At the ωB97M-V/SMD//B3LYP-D4 level, the first saddle point on the reaction path for In–N bond rupture by HCl in water-solvated In(OH)2(H2O)-NH2 (cluster model for InN) (3 further explicit waters, etchant at 1 mol/L, its parts already together, a path on which the metal first binds the new group; at this point: In-Cl forms) shows an In-N Wiberg bond order (bond to the leaving group) of 0.39, a partial charge on the central In from IAO population analysis of 1.56 e, an IAO-derived partial atomic charge on the N being displaced of -0.81 e and a Wiberg bond index (WBI) for the incipient In–Cl bond of 0.19. At the ωB97M-V/SMD//B3LYP-D4 level, the intermediate in the aqueous cleavage of the In-N bond of [In(OH)3-NH2]⁻ (a cluster model of InN in an alkali) by HF with H3O⁺ (3 further explicit waters, etchant at 1 mol/L, its parts already together, a path on which the metal first binds the new group; at this point: with the bond whole and a new group other than water on the metal) shows an In-N Wiberg bond order (bond to the leaving group) of 0.33, a partial charge on the central In from IAO population analysis of 1.58 e, an IAO-derived partial atomic charge on the N being displaced of -0.81 e and a new-bond In–F Wiberg index of 0.42.